Computed values

amorphous InGaZnO4 generated with a cooling rate of 3 K/ps, O atom (neighbours Ga at 1.90 Å (which has 4 O), Zn at 1.95 Å (4 O), In at 2.18 Å (5 O), In at 2.36 Å (6 O); 2.63 Å from the defect) at an O vacancy (charge 0; the missing O was bonded to 1 In, 1 Ga and 2 Zn; nearest metals Ga at 1.5 Å, Zn at 1.5 Å, In at 2.2 Å, Zn at 2.5 Å and Zn at 3.6 Å), smeared by 1 eV, energy axis anchored to the peak position measured for ZnO by r2SCAN with half a core hole (remark: such values missed their lab check; a learned potential made the glass) → oxygen K-edge XAS onset (0.25 Mb cross-section threshold) 532.03 eV, O K-edge XAS centroid (528–548 eV) 538.71 eV, O K-edge XAS peak position (1st of 2 peaks) 537.9 eV, O K-edge absorption peak energy (2nd of 2 peaks) 547.3 eV
amorphous ternary oxide containing gallium and zinc in a mole ratio of 1 to 5, O atom (bonded to 1 Ga and 2 Zn at 1.81 to 1.99 Å), no defects, quench #6 by LAK on r2SCAN geometries (remark: such values missed their lab check; a learned potential made the glass) → ¹⁷O quadrupolar coupling constant C_Q 4.95 MHz
gaseous SiH(OMe)3, name: trimethoxysilane by binary-encounter-Bethe (BEB) theory on Hartree-Fock orbitals with an ωB97M-V threshold (remark: not checked against measurements) → Maxwell-averaged electron ionisation rate coefficient ⟨σv⟩ at Te = 2 eV 1.5e-16 m³/s, Maxwell-averaged electron ionisation rate coefficient ⟨σv⟩ at Te = 3 eV 1.6e-15 m³/s
α-cristobalite SiO2(101) slab bearing 4.9 single silanols (≡Si-OH) per square nanometer of surface, band of the bend of OH bonded to Hf (mixed with the torsion of OH bonded to Hf; one mode per cell) at the reacting site after the step O-HfBr3* + H2O → O-HfBr2(OH)* + HBr (earlier: HfBr4 binds at O-H and loses Br as HBr), A_cell = 1.6 nm² by PBEsol (remark: not checked against measurements; the product may have lower forms; less sure, as it couples to atoms that were held) → IR intensity per cell from the dynamic dipole normal to the surface 37 km/mol
pristine MgO (100) facet, C atom (bonded to 3 H and N; one of 8 alike) of intact adsorbed Sn(NMe2)4, θ = 0.71 nm⁻² by r2SCAN+rVV10 → shortest C-H bond distance 1.09 Å, max. C-H bond distance 1.10 Å, C-N bond distance 1.46 Å, z coordinate relative to the highest non-hydrogen atom of the slab without adsorbate 3.2 Å
amorphous mixed oxide of indium, gallium and zinc in the atomic proportions 2:1:3, Zn atom (bonded to 5 O at 2.00 to 2.14 Å), no defects, quench #7 by LAK on r2SCAN geometries (remark: such values missed their lab check; a learned potential made the glass) → C_Q(⁶⁷Zn) 7.8 MHz
HfN (space group Fm-3m), freestanding [100]-oriented nanowire, 0.76 nm in diameter,, 18-atom Hf9N9 repeat unit by RPBE on rescaled r2SCAN geometries (remark: not checked against measurements) → energy per atom relative to the bulk crystal at 0 K 0.640 eV/atom, energy relative to bulk, normalised to the nominal surface area (T = 0 K) 1.67 J/m2
splitting of surface-bound CH3CH2I into surface-bound C2H5 and I on the iridium (111) surface already carrying 1.9 ethylcyclopentadienyl ligands per square nanometer, lateral cell area: 1.61 nm² by r2SCAN+rVV10//rev-vdW-DF2 (remark: the same calculation in rev-vdW-DF2 missed its lab check on clean surfaces' barriers; the clean surface's cell may differ in width; further bonds break past the saddle) → ETS(covered) − ETS(clean), both relative to the gas phase 0.44 eV
amorphous ternary oxide containing gallium and zinc in a mole ratio of 1 to 2, O atom (bonded to 1 Ga and 3 Zn; 3.98 Å from the defect) at interstitial H (charge -1; as a hydroxyl; nearest metals Ga at 2.3 Å, Ga at 2.5 Å, Ga at 2.5 Å, Zn at 3.0 Å and Zn at 3.5 Å) by HSE06 on r2SCAN geometries (remark: such values missed their lab check; a learned potential made the glass; metals trap two of the electrons, and in HSE06 such forms are almost never as stable as charge +1) → ¹⁷O quadrupolar coupling constant C_Q 3.17 MHz
amorphous HfO2 with 6.7 OH per nm², Si atom (in I3Si; bonded to 3 I, and to O of the surface) of reacted SiI4 (split into I3Si (on O) and I (on Hf)), coverage 0.84 per nm² by HSE06 ΔSCF on r2SCAN+rVV10 geometries (remark: its lab check passed, but had no case like this; one small patch, and a learned potential made the glass; other products may be lower) → BE(Si 2p3/2) relative to E_vac of the surface prior to adsorption (single-line experimental calibration) 107.02 eV
β-Si3N4(0001) (NH2: 6.0 nm⁻², NH: 6.0 nm⁻²), band of the symmetric C-H stretch of CH3 bonded to C (one mode per cell) at the reacting site after the step N-H* + Ru(EtCp)(dmpd) → N-Ru(EtCp)* + Hdmpd (dmpd = 2,4-dimethylpentadienyl), A_cell = 1.5 nm² by PBEsol (remark: such values missed their lab check in r2SCAN+rVV10; the product may have lower forms) → ν̃_harm 2948 1/cm
the gas-phase ion-pair formation e⁻ + P(SiMe3)Cl2 → PCl2⁻ + SiMe3⁺ + e⁻ by ωB97M-V//ωB97X-D3(BJ) (remark: not checked against measurements) → thermochemical threshold Eth(0 K) 7.41 eV
amorphous Ga-Zn oxide (Ga:Zn = 1:1), O atom (bonded to 1 Ga and 2 Zn; 2.60 Å from the defect) at an O vacancy with one H 2.8 Å away (charge -1; as H on metal; the missing O was bonded to 2 Ga and 1 Zn; the metals nearest to the vacant site are Ga at 1.5 Å, Zn at 1.9 Å, Ga at 2.1 Å, Zn at 3.3 Å and Ga at 3.4 Å) by HSE06 on r2SCAN geometries (remark: such values missed their lab check; a learned potential made the glass; metals trap two of the electrons) → ¹⁷O quadrupolar coupling constant C_Q 6.04 MHz
HfSiO4 (space group I41/amd), interstitial Pt by DD-RSH-CAM → d_min(Pt–Si), q = -4 2.32 Å
the gas-phase ligand exchange GeH4 + BCl3 → GeH3Cl + BHCl2 by ωB97X-D3(BJ) → entropy of the singlet transition state relative to the separated reactants at 298 K and 1 bar -130.4 J/(mol K), zero-point energy of the singlet transition state relative to the separated reactants 9.2 kJ/mol
diffusion of the pair of substitutional Sb and a vacancy on Si sites along the Σ5 (310)[001] symmetric tilt grain boundary in fluorite NiSi2 by RPBE (remark: not checked against measurements; a lower path may exist) → energy barrier to migration along [001] 1.61 eV, energy barrier to migration along [1-30] 1.82 eV, minimum migration barrier over directions, relative to the bulk value 0.25 eV, migration barrier in the easiest direction minus the bulk's, plus the segregation energy -0.47 eV
clean (100) surface of silicon with p(2×2) ordering of buckled dimers, C atom (in C5H5; bonded to H and 2 C, and to Si of the surface; one of 2 alike) of the adsorbed product of the step MgCp2 → Mg(C5H5)* + C5H5*, θ = 0.85 nm⁻² by r2SCAN ΔSCF on r2SCAN+rVV10 geometries (remark: not checked against measurements; the product may have lower forms; less sure, as electrons probably drifted into a level that the hole pulls down) → carbon 1s core-electron binding energy shift (ΔCEBE) relative to the C site bonded to H, 2 C and Mg in a free magnesocene molecule 0.05 eV, final-state relaxation contribution to the C 1s core-level binding-energy shift vs. gaseous MgCp2 (C bonded to H, 2 C and Mg) -2.08 eV
amorphous form of In2O3, O atom (bonded to 4 In; 3.55 Å from the defect) at interstitial H (charge -1; as a hydroxyl; nearest metals In at 2.3 Å, In at 2.7 Å, In at 2.7 Å, In at 2.8 Å and In at 3.1 Å) by LAK on r2SCAN geometries (remark: such values missed their lab check; a learned potential made the glass; it may ionize in a larger cell; metals trap two of the electrons, and in HSE06 such forms are almost never as stable as charge +1; includes a lasting rearrangement of the glass) → ¹⁷O quadrupolar coupling constant C_Q -2.25 MHz
SiH3(NMe2) adsorbed on bare diamond(100), with symmetric dimers (2×1), adsorbed as the whole molecule, 0.99 per square nanometre by r2SCAN+rVV10 (remark: this method missed its lab check; a lower magnetic state wasn't used; at best metastable, as a reacted form is lower in r2SCAN+rVV10) → electronic adsorption energy ΔE_ads, exothermic negative -0.56 eV
zinc blende GaP (space group F-43m), O-S pair (OP–SP), charge +1, spin 1/2, about Cs symmetry, nucleus: S with 4 Ga at 2.42 to 2.46 Å, part of the defect, 2.46 Å from the atom with the most spin by DD-PBE0 on HSE06 geometries (remark: this charge is never the stable one; the isotropic part lacks core polarization) → isotropic hyperfine parameter a for ³³S 23.5 MHz, b(³³S) [A∥ = a + 2b] 4.14 MHz
sapphire (Al2O3), C-Zn pair (CAl–ZnAl), charge +1, C1 symmetry, local vibrational mode: the 2nd highest of 3 by PBEsol at r2SCAN's lattice (remark: its lab check passed, but had no case like this) → ν_harm 1358 1/cm
Rh(Me-amd)(CO)2* -> Rh(CH3NC(CH3)NCH2)(CO)2* + H* on Rh(111) with 23.5×10¹⁴ B cm⁻² preadsorbed, 1.57 nm² cell, Me-amd: N,N'-dimethylacetamidinate by optB88-vdW//rev-vdW-DF2 (remark: this method puts whole depositions too far uphill; the surface itself rearranges; an adsorbed state may be short-lived; the layer rearranges into a lower form than its reference; the layer has a lower arrangement that the search missed; the search may have missed a lower arrangement of the layer) → reaction energy with each species adsorbed separately -1.20 eV
zinc blende AlN with In on 12.5% of the cation sites and La on 12.5% of the cation sites, stress-free, one quasi-random Al36In6La6N48 cell by r²SCAN (remark: not checked against measurements) → a lattice parameter 4.593 Å
amorphous In-Zn oxide (In:Zn = 5:1), O atom (bonded to 4 In; 3.57 Å from the defect) at an O vacancy (charge +2; the missing O was bonded to 3 In; nearest metals In at 2.2 Å, In at 2.4 Å, In at 2.7 Å, Zn at 2.9 Å and In at 3.4 Å) by r²SCAN (remark: not checked against measurements; a learned potential made the glass; without the cell's charged background, about 0.2 eV higher per unit of positive charge; with the core hole its sign may differ) → initial-state ΔBE(O 1s) vs. the O mean in the defect-free film 0.21 eV, initial-state O 1s core-level shift (CLS) from the same atom's binding energy in the pristine structure 0.10 eV